Relaxed structures from a DFT study of interstitial H at the Al core of the 90° Shockley partial in AlAs (F-43m)

They can include metastable forms and reference structures, such as a clean host or a free molecule. Learned potentials proposed many of the starting structures, and made any amorphous part.

The defect in the dipole's cell (Al288As288H, charge +2, net moment 1 μB), relaxed in r2SCAN:
577
Lattice="19.6482 -19.728 0.0167 22.0094 19.728 -0.0284 0 0 16.0645" pbc="T T T"
As 10.99 -10.269 0.021
As 17.978 -10.269 0.007
Al 20.3 -9.448 0.006
As 20.341 -6.986 0.008
As 27.23 -7.001 0.005
Al 22.661 -6.159 0.005
Al 29.539 -6.215 0.025
Al 8.611 -6.147 0.014
As 8.522 -3.682 0.012
As 22.794 -3.697 0.003
As 29.605 -3.749 0.02
Al 3.81 -2.878 0.001
Al 18.217 -2.87 0.002
As 3.452 -0.423 0.015
Al 7.932 0.446 0.031
As 35.475 2.832 0.007
As 21.199 2.874 -0.003
As 14.414 3.015 -0.007
Al 23.53 3.713 -0.006
Al 16.703 3.763 0.004
As 30.653 6.115 0.038
As 16.759 6.201 0.011
As 23.638 6.171 -0.001
Al 12.169 6.997 -0.013
Al 19.058 7.004 0.003
Al 25.967 6.985 0.004
Al 32.99 6.969 0.002
As 12.158 9.43 -0.006
As 26.001 9.45 -0.001
As 19.07 9.454 0.007
Al 14.462 10.221 0.031
Al 21.37 10.281 -0.004
Al 28.327 10.27 0.009
As 21.324 12.741 -0.01
As 28.299 12.739 -0.008
Al 16.722 13.482 -0.003
Al 23.63 13.562 -0.015
Al 30.637 3.633 0.099
As 14.431 12.665 0.076
Al 31.921 -3.021 0.232
Al 13.995 0.617 0.26
As 32.477 -0.612 0.745
Al 11.677 0.633 1.383
As 34.779 -0.619 1.747
As 12.265 -3.578 1.865
As 28.851 -0.474 1.944
Al 24.373 0.428 1.936
As 10.987 2.947 1.92
As 16.978 -16.843 2.007
Al 19.288 -16.012 2.009
As 19.173 -13.557 2.012
As 26.063 -13.518 1.993
Al 14.478 -12.761 2.017
Al 21.481 -12.732 2.01
As 14.476 -10.277 2.012
As 21.451 -10.275 2.011
As 28.337 -10.271 2.003
Al 30.654 -9.52 2.013
Al 9.829 -9.41 2.033
Al 16.813 -9.448 2.016
Al 23.756 -9.446 2.01
As 30.643 -7.088 2.019
As 16.857 -6.977 2.022
As 23.789 -6.991 2.011
As 9.844 -6.912 2.02
Al 19.196 -6.16 2.017
Al 26.098 -6.183 2.009
Al 12.194 -6.072 1.957
As 5.019 -3.686 2.021
As 19.332 -3.696 2.022
As 26.197 -3.722 2.003
Al 35.149 -3.051 2.017
Al 21.674 -2.86 2.007
Al 28.503 -2.933 2.019
Al 14.717 -2.826 1.988
As 22.02 -0.41 1.989
Al 4.578 0.427 2.021
Al 17.561 0.412 2.037
Al 39.323 0.433 1.958
As 4.217 2.873 1.993
As 17.775 2.871 2.011
As 24.697 2.877 1.993
Al 34.198 3.586 2.019
Al 20.081 3.707 2.011
Al 27.064 3.68 2.003
Al 6.468 3.772 1.956
Al 13.258 3.814 1.977
As 27.143 6.149 2.008
As 34.15 6.082 2.001
As 13.304 6.241 2.011
As 20.182 6.164 2.011
Al 8.71 7.023 1.964
Al 15.616 6.995 2.019
Al 22.492 6.998 2.009
Al 29.488 6.958 2.049
As 15.616 9.435 2.035
As 29.516 9.445 2.019
As 22.522 9.459 2.007
Al 17.913 10.254 2.016
Al 24.839 10.282 2.006
As 17.869 12.707 2.016
As 24.806 12.747 1.997
Al 20.158 13.546 2
Al 27.125 13.574 2.001
As 20.037 16.006 1.983
Al 22.322 16.847 1.977
As 22.001 19.304 1.964
Al 32.935 -6.308 2.126
Al 7.345 -2.842 2.051
As 6.954 -0.385 2.1
As 15.285 -0.429 2.062
As 31.767 2.782 2.154
As 32.891 -3.872 2.268
Al 31.08 0.412 2.479
As 11.831 -0.406 3.691
Al 11.202 -2.784 3.936
As 38.119 -0.424 3.909
Al 27.702 0.416 3.9
Al 35.738 0.418 3.882
Al 9.888 3.801 3.929
As 20.436 -16.852 4.018
Al 22.727 -16.014 4.021
As 15.678 -13.564 4.02
As 22.625 -13.563 4.019
Al 18.003 -12.738 4.019
Al 24.917 -12.73 4.014
As 10.993 -10.278 4.032
As 17.98 -10.276 4.02
As 24.883 -10.284 4.017
Al 20.301 -9.453 4.019
Al 27.186 -9.487 4.012
Al 13.317 -9.407 4.014
As 27.185 -7.051 4.018
As 20.343 -6.993 4.02
As 13.34 -6.913 3.995
Al 29.501 -6.338 4.026
Al 22.66 -6.162 4.017
Al 15.702 -6.127 4.029
Al 8.682 -6.03 4.03
As 29.491 -3.92 4.01
As 36.284 -3.774 4.047
As 15.807 -3.658 4.041
As 22.787 -3.703 4.014
As 8.713 -3.499 4.029
Al 3.783 -2.884 4.018
Al 18.194 -2.854 4.028
Al 25.105 -2.878 4.008
As 3.433 -0.427 4.004
As 25.399 -0.422 3.98
Al 1.109 0.423 3.99
Al 14.136 0.394 4.04
Al 20.925 0.422 4.032
As 28.215 2.839 4.033
As 14.336 2.865 3.967
As 21.214 2.875 4.016
As 35.454 2.859 4.006
As 7.572 3.055 4.002
Al 16.64 3.693 4.011
Al 23.544 3.71 4.006
Al 37.795 3.703 3.982
As 16.728 6.149 4.024
As 9.858 6.234 3.966
As 23.652 6.174 4.011
Al 12.162 7.023 4.012
Al 19.034 6.973 4.018
Al 25.981 6.997 4.013
Al 32.991 6.957 4.016
As 19.056 9.429 4.019
As 12.15 9.455 4.021
As 26.024 9.471 4.01
Al 14.468 10.209 4.05
Al 21.358 10.266 4.014
Al 28.354 10.31 4.019
As 21.314 12.726 4.008
As 28.359 12.801 4.004
Al 16.723 13.497 4.032
Al 23.618 13.551 4.002
As 23.492 16.011 3.988
Al 18.879 16.849 3.982
As 18.58 -0.411 4.087
Al 30.623 3.626 4.15
As 30.649 6.108 4.08
As 14.448 12.643 4.092
Al 7.708 0.657 4.173
Al 31.702 -3.045 4.271
H 9.289 0.463 4.615
As 31.187 -0.626 4.804
Al 10.697 0.621 5.556
As 28.876 -0.621 5.78
As 34.808 -0.482 5.922
Al 39.294 0.422 5.93
As 10.984 2.99 5.944
As 16.956 -16.852 6.021
Al 19.273 -16.021 6.027
As 19.163 -13.564 6.03
As 26.06 -13.509 6.037
Al 14.513 -12.722 6.029
Al 21.473 -12.739 6.03
As 21.442 -10.283 6.03
As 28.339 -10.27 6.019
As 14.492 -10.25 6.019
Al 23.748 -9.457 6.025
Al 30.65 -9.498 6.046
Al 9.829 -9.414 6.039
Al 16.827 -9.44 6.027
As 16.869 -6.977 6.024
As 23.774 -7.004 6.028
As 9.842 -6.917 6.034
Al 19.205 -6.16 6.028
Al 26.083 -6.213 6.028
Al 12.191 -6.078 6.023
As 26.157 -3.762 6.025
As 5.003 -3.708 6.017
As 19.341 -3.702 6.026
As 12.256 -3.583 6.024
Al 28.466 -3.04 6.007
Al 21.681 -2.865 6.026
Al 35.126 -2.946 6.036
Al 7.318 -2.845 6.014
As 22.033 -0.418 6.036
Al 4.453 0.423 6.049
Al 24.354 0.44 6.009
As 4.211 2.88 6.017
As 17.751 2.866 6.025
As 24.681 2.887 6.022
Al 13.304 3.745 5.985
Al 20.07 3.696 6.02
Al 27.034 3.703 6.019
Al 34.276 3.697 6.049
Al 6.467 3.783 6.04
As 13.296 6.188 6.006
As 20.177 6.156 6.025
As 27.134 6.166 6.028
As 34.198 6.161 6.023
Al 8.713 7.02 5.983
Al 15.605 6.977 6.033
Al 22.49 6.988 6.019
As 22.52 9.45 6.02
As 29.511 9.459 6.033
Al 17.912 10.237 6.028
Al 24.837 10.271 6.018
As 17.877 12.687 6.028
As 24.799 12.735 6.009
Al 20.158 13.549 6.013
Al 27.118 13.558 6.006
As 20.035 16.013 5.994
Al 22.321 16.853 5.994
As 21.999 19.312 5.965
As 30.642 -7.062 6.055
Al 32.944 -6.299 6.112
Al 14.674 -2.8 6.068
As 6.742 -0.425 6.102
Al 17.39 0.422 6.082
Al 29.476 6.979 6.064
As 15.611 9.42 6.055
As 32.909 -3.86 6.198
As 14.996 -0.351 6.197
As 31.946 2.834 6.173
Al 32.595 0.455 6.488
As 10.201 -0.429 7.71
Al 10.85 -2.828 7.938
Al 27.943 0.42 7.916
Al 35.961 0.398 7.884
As 20.433 -16.854 8.036
Al 22.725 -16.015 8.04
As 15.679 -13.556 8.04
As 22.631 -13.558 8.038
Al 18.004 -12.731 8.041
Al 24.916 -12.696 8.038
As 17.978 -10.269 8.04
As 24.898 -10.251 8.036
Al 27.208 -9.452 8.028
Al 13.324 -9.43 8.033
Al 20.3 -9.448 8.039
As 13.366 -6.952 8.014
As 20.341 -6.986 8.041
As 27.23 -7 8.037
Al 15.72 -6.152 8.036
Al 22.661 -6.16 8.038
Al 8.61 -6.144 8.044
As 36.277 -3.798 8.024
As 8.52 -3.679 8.038
As 15.851 -3.692 8.035
As 22.794 -3.697 8.036
Al 3.805 -2.877 8.035
Al 18.215 -2.871 8.04
Al 25.117 -2.864 8.027
As 18.566 -0.426 8.047
As 25.56 -0.418 7.956
As 38.265 -0.435 7.971
Al 1.09 0.419 8.033
Al 7.925 0.449 8.039
Al 20.894 0.424 8.025
As 35.474 2.832 8.04
As 7.632 2.902 8.004
As 21.197 2.874 8.033
As 28.246 2.859 8.005
As 14.412 3.014 8.024
Al 23.528 3.713 8.029
Al 37.797 3.71 8.015
Al 9.879 3.805 7.972
Al 16.702 3.761 8.036
As 9.859 6.233 7.985
As 16.758 6.2 8.043
As 23.637 6.171 8.033
Al 12.171 6.997 8.015
Al 19.058 7.003 8.035
Al 25.967 6.985 8.037
Al 32.99 6.968 8.034
As 12.158 9.43 8.024
As 26.001 9.45 8.031
As 19.069 9.453 8.04
Al 21.37 10.28 8.028
Al 28.327 10.27 8.042
As 21.323 12.74 8.023
As 28.299 12.739 8.022
Al 16.722 13.482 8.03
Al 23.629 13.561 8.017
As 23.508 16.022 8.003
Al 18.882 16.828 8.007
As 10.991 -10.269 8.052
Al 29.539 -6.215 8.057
As 29.605 -3.749 8.052
As 3.434 -0.425 8.085
Al 30.637 3.632 8.131
As 30.653 6.115 8.07
Al 14.463 10.221 8.063
As 14.431 12.665 8.108
Al 31.922 -3.021 8.264
Al 13.989 0.618 8.293
As 32.478 -0.612 8.776
Al 11.649 0.642 9.379
As 34.779 -0.619 9.779
As 12.254 -3.57 9.906
As 10.985 2.957 9.948
As 16.978 -16.843 10.042
Al 19.288 -16.011 10.045
As 19.173 -13.556 10.045
As 26.07 -13.526 10.029
Al 21.48 -12.731 10.044
As 14.476 -10.278 10.046
As 21.451 -10.275 10.044
As 28.339 -10.27 10.033
Al 30.655 -9.519 10.045
Al 16.813 -9.449 10.049
Al 23.757 -9.445 10.045
As 23.79 -6.991 10.044
As 9.843 -6.915 10.049
Al 19.196 -6.162 10.05
Al 26.099 -6.184 10.041
Al 12.191 -6.068 9.992
As 26.198 -3.722 10.035
Al 35.149 -3.051 10.049
Al 21.674 -2.861 10.041
Al 14.705 -2.828 10.026
As 28.852 -0.475 9.975
As 22.022 -0.411 10.025
Al 24.374 0.428 9.97
Al 39.319 0.434 9.996
As 4.232 2.874 10.027
As 17.765 2.868 10.047
As 24.697 2.877 10.026
Al 20.074 3.704 10.046
Al 27.064 3.68 10.035
Al 6.488 3.761 9.991
Al 13.254 3.822 10.003
As 27.143 6.149 10.041
As 34.15 6.083 10.033
As 13.303 6.247 10.041
As 20.179 6.162 10.044
Al 8.714 7.025 9.993
Al 22.49 6.997 10.042
As 22.522 9.459 10.039
Al 17.914 10.255 10.049
Al 24.839 10.283 10.038
As 17.869 12.707 10.048
As 24.808 12.749 10.029
Al 20.158 13.546 10.033
Al 27.127 13.578 10.032
As 20.038 16.005 10.016
Al 22.322 16.847 10.011
As 21.994 19.303 10.009
Al 14.477 -12.761 10.05
Al 9.829 -9.411 10.063
As 30.644 -7.088 10.05
As 16.857 -6.979 10.055
As 5.025 -3.681 10.05
As 19.333 -3.699 10.056
Al 28.504 -2.934 10.051
Al 7.351 -2.833 10.078
As 15.229 -0.424 10.128
Al 4.617 0.431 10.066
Al 17.525 0.412 10.085
Al 34.197 3.586 10.051
Al 15.617 6.997 10.05
Al 29.488 6.957 10.081
As 15.617 9.436 10.067
As 29.515 9.444 10.051
Al 32.935 -6.308 10.158
As 7.016 -0.37 10.15
As 31.767 2.782 10.186
As 32.891 -3.872 10.3
Al 31.081 0.412 10.511
As 11.661 -0.37 11.714
As 38.114 -0.425 11.944
Al 27.704 0.415 11.931
Al 35.734 0.418 11.915
Al 24.923 -12.734 12.047
As 24.886 -10.288 12.05
Al 27.187 -9.488 12.044
Al 13.316 -9.406 12.046
As 13.339 -6.912 12.028
Al 22.661 -6.163 12.05
As 29.492 -3.92 12.042
As 22.789 -3.704 12.046
Al 3.791 -2.882 12.049
Al 25.107 -2.879 12.04
Al 11.162 -2.785 11.968
As 3.454 -0.426 12.036
As 25.403 -0.424 12.011
Al 1.123 0.426 12.022
As 14.315 2.874 12.001
As 21.211 2.873 12.048
As 35.453 2.86 12.038
As 7.606 3.023 12.03
Al 16.629 3.691 12.046
Al 23.542 3.709 12.038
Al 37.794 3.703 12.015
Al 9.9 3.819 11.967
As 9.864 6.248 11.997
As 23.65 6.173 12.044
Al 12.167 7.03 12.045
Al 25.979 6.996 12.046
Al 32.991 6.957 12.049
As 26.022 9.469 12.043
Al 21.358 10.266 12.047
As 21.316 12.727 12.04
As 28.354 12.797 12.035
Al 23.621 13.553 12.034
As 23.498 16.014 12.02
Al 18.879 16.849 12.015
As 20.446 -16.851 12.05
Al 22.739 -16.014 12.051
As 15.677 -13.564 12.052
As 22.629 -13.563 12.051
Al 18.002 -12.738 12.052
As 10.992 -10.278 12.064
As 17.98 -10.277 12.052
Al 20.301 -9.454 12.052
As 27.186 -7.052 12.05
As 20.345 -6.994 12.052
Al 29.501 -6.339 12.058
Al 15.701 -6.129 12.061
Al 8.678 -6.044 12.061
As 36.284 -3.774 12.079
As 15.804 -3.66 12.074
As 8.7 -3.523 12.058
Al 18.191 -2.856 12.061
As 18.571 -0.413 12.119
Al 14.034 0.416 12.087
Al 20.919 0.422 12.063
As 28.216 2.838 12.065
As 16.723 6.147 12.057
As 30.649 6.108 12.113
Al 19.03 6.972 12.051
As 19.056 9.428 12.052
As 12.153 9.46 12.053
Al 14.47 10.211 12.082
Al 28.351 10.307 12.051
As 14.449 12.645 12.125
Al 16.723 13.498 12.065
Al 7.949 0.629 12.205
Al 30.624 3.626 12.182
Al 31.702 -3.045 12.303
As 31.188 -0.627 12.837
Al 10.495 0.642 13.585
As 28.877 -0.621 13.813
As 12.244 -3.575 14.05
Al 28.467 -3.041 14.039
Al 7.331 -2.852 14.049
As 34.806 -0.482 13.955
Al 24.357 0.439 14.038
Al 39.295 0.422 13.96
As 4.229 2.883 14.044
As 10.976 2.987 13.985
Al 13.296 3.746 14.027
As 13.293 6.189 14.042
Al 8.717 7.022 14.018
Al 24.838 10.273 14.05
As 24.802 12.738 14.041
Al 20.159 13.55 14.045
Al 27.121 13.561 14.039
As 20.037 16.014 14.026
Al 22.324 16.853 14.025
As 22.001 19.312 13.99
As 16.958 -16.851 14.052
Al 19.276 -16.021 14.056
As 19.164 -13.564 14.061
As 26.07 -13.521 14.065
Al 14.512 -12.722 14.061
Al 21.474 -12.739 14.06
As 14.492 -10.25 14.051
As 21.443 -10.283 14.062
As 28.34 -10.268 14.053
Al 23.749 -9.457 14.056
Al 30.651 -9.497 14.08
Al 9.829 -9.416 14.072
Al 16.826 -9.441 14.059
As 30.642 -7.062 14.088
As 16.87 -6.979 14.055
As 23.775 -7.005 14.06
As 9.841 -6.92 14.067
Al 32.944 -6.299 14.144
Al 19.206 -6.162 14.059
Al 26.084 -6.214 14.06
Al 12.187 -6.073 14.053
As 26.158 -3.763 14.057
As 5.011 -3.703 14.05
As 19.343 -3.704 14.056
Al 21.682 -2.866 14.056
Al 35.125 -2.946 14.068
Al 14.664 -2.8 14.096
As 6.828 -0.417 14.102
As 22.037 -0.419 14.061
Al 4.511 0.433 14.053
Al 17.37 0.421 14.104
As 17.745 2.865 14.056
As 24.682 2.886 14.053
Al 20.066 3.695 14.051
Al 27.035 3.703 14.051
Al 34.275 3.697 14.081
Al 6.492 3.767 14.067
As 20.175 6.156 14.057
As 27.134 6.166 14.06
As 34.197 6.161 14.056
Al 15.603 6.977 14.068
Al 22.489 6.988 14.051
Al 29.476 6.979 14.096
As 15.611 9.421 14.087
As 22.52 9.451 14.052
As 29.511 9.459 14.066
Al 17.913 10.237 14.061
As 17.877 12.687 14.06
As 32.909 -3.86 14.231
As 14.964 -0.348 14.213
As 31.945 2.834 14.205
Al 32.594 0.455 14.521
As 10.205 -0.424 15.79
Al 27.943 0.42 15.948
Al 35.961 0.398 15.915
As 13.366 -6.952 16.041
Al 10.848 -2.824 15.975
As 25.56 -0.418 15.988
As 38.265 -0.436 16
Al 1.101 0.42 16.049
Al 20.9 0.424 16.046
As 7.632 2.899 16.05
As 28.246 2.86 16.037
Al 37.798 3.71 16.046
Al 9.879 3.805 16.01
As 9.857 6.233 16.023
As 23.511 16.024 16.035
Al 18.883 16.828 16.038
As 20.436 -16.854 16.063
Al 22.727 -16.015 16.065
As 15.679 -13.556 16.072
As 22.632 -13.559 16.067
Al 18.004 -12.731 16.072
Al 24.918 -12.698 16.061
As 24.899 -10.252 16.065
Al 27.208 -9.452 16.062
Al 13.324 -9.43 16.064
Al 15.72 -6.152 16.064
As 36.277 -3.798 16.056
As 15.852 -3.693 16.058
Al 25.117 -2.864 16.059
As 18.576 -0.426 16.056
